Simulation summary

compound & symmetry & functional & remark & enthalpy of mixing ΔH$_{mix}$ from the Cm end members HfZrPtS$_6$ and HfZrPtTe$_6$ [meV/atom] \\
\hline
HfZrPtTe4S2 & Cm & PET-OMAD-S (machine-learned potential) & doubtful: it includes the strain energy of another functional's geometry & 77.54 \\